DFT results

Σ39 (752)[-111] symmetric tilt grain boundary in bcc W by r2SCAN -> d_min(W-W) 2.47 angstrom